First-principles data

orthorhombic Ge4 Nb1 Ti1 [Amm2] was studied in DFT (r2SCAN) (remark: doubtful: it includes the strain energy of another functional's geometry), where its formation energy equals -0.29 eV/atom. rhombohedral Mn1 O3 V1 [R3c] was studied in DFT-PBEsol, where its formation energy equals -1.91 eV/atom. Within DFT-PBEsol, rhombohedral As1 Ga1 In1 Sb1 [R3m] is found to have a formation energy of -0.16 eV/atom. Within PET-OMAD-S (machine-learned potential), cubic Li1 Lu2 Pt1 [Fm-3m] is found to have a formation energy of -0.77 eV/atom. trigonal C1 Si7 [P3m1] was studied in DFT-PBE (remark: doubtful: it includes the strain energy of another functional's geometry), where its formation energy equals 0.24 eV/atom. rhombohedral Al1 B1 N1 Sb1 [R3m] was studied in DFT-PBEsol, where its formation energy equals -0.23 eV/atom. Within DFT-PBE, rhombohedral Ga1 O3 Sc1 [R-3] is found to have a formation energy of -2.69 eV/atom. monoclinic Al9 Nb1 Ta2 [C2/m] was studied in DFT-PBE (remark: doubtful: it includes the strain energy of another functional's geometry), where its formation energy equals -0.34 eV/atom.